Calculated properties

Formula; Space group; Theory; Density [g/cm³]; Mean distance to the nearest neighbour [Å]; Lattice constant a [Å]; Lattice constant c [Å]; Mean distance from the Pt site to its 12 nearest neighbours [Å]
Pt3Cu2; R-3m; r²SCAN; 16.92; 2.592; 2.715; 32.85; 2.750